orthorhombic InAlSe₃ (space group Cmc2₁, #36) was studied in HSE06+D3, where its computed smallest direct gap equals 2.161 eV.